DFT results

β-gallium oxide (space group C2/m, #12), Re atom occupying a Ga lattice site, charge +1, spin 3/2, on the Ga site with 6 O at a mean 2.00 Å, about Cs symmetry, nucleus: Re with 6 O at 2.00 to 2.06 Å, part of the defect and with the most spin
functional: r2SCAN on HSE06 geometries
remark: transition-metal guests' couplings missed their lab check; the orbital term is left out, and may be large
anisotropic ¹⁸⁷Re hyperfine constant b (A∥ = a + 2b): 5.01 MHz

reaction Rh(C2H4)2(Cp)* → Rh(C2H4)2* + (Cp)* on Rh(111) precovered with 5.1 H per nm², in-plane cell area 1.57 nm²
functional: harmonic transition-state theory on r2SCAN+rVV10//rev-vdW-DF2
remark: the same calculation in rev-vdW-DF2 missed its lab check on clean surfaces' barriers; the path may rise further; only an estimate, as no saddle converged; the slab's lower magnetic state isn't used; may be too fast, as any rise to the separated fragments isn't counted
log10 k_fwd (s⁻¹) at 200 °C: 5.5
log10 k_fwd (s⁻¹) at 300 °C: 6.8
log10 k_fwd (s⁻¹) at 400 °C: 7.6

low-density amorphous InGaZnO₄ (5.53 g/cm³), O atom (neighbours Zn at 1.98 Å (which has 4 O), Zn at 2.00 Å (4 O), In at 2.16 Å (5 O), In at 2.20 Å (6 O)), sample 7, generated by quenching, no defect introduced, smeared by 1 eV, energy axis anchored to the peak position measured for ZnO
functional: r2SCAN with half a core hole
remark: not checked against measurements; a learned potential made the glass
O K-edge XAS peak cross-section (1st of 2 peaks): 1.01 Mb
peak absorption cross section at the oxygen K edge (2nd peak out of 2): 1.32 Mb

amorphous SiO₂ with 4.1 OH/nm², band of the Si-O stretch of OH bonded to Si (mixed with the bend of OH bonded to Si; motion of the slab's own bonds; the higher in wavenumber of 2 such; one mode per cell) at the reacting site after the step O-H* + O-MoCl4* → (O)2MoCl3* + HCl (earlier: MoCl5 binds at O-H and loses Cl as HCl), in-plane cell area of 1.5 nm²
functional: GGA-PBEsol
remark: such values missed their lab check in r2SCAN+rVV10; one small patch, and a learned potential made the glass; another conformer than in r2SCAN+rVV10; the product may have lower forms
harmonic frequency ω: 1052 cm^-1